First-principles data

HSE06 predicts that tetragonal ordered Cs₀.₈Rb₀.₂Au (I4/m, no. 87) has a calculated VBM–CBM gap of 2.5 eV.